First-principles data

- titanium hafnium carbide (Ti3HfC4) (space group Cmmm): DFT-PBEsol average volume per atom 10.6 Å³/atom
- silicon (space group C2/m): GW (G0W0@PBEsol) calculated direct band gap 1.024 eV [observed: Si (Fd-3m): smallest direct gap = 3.45 eV (low temperature)]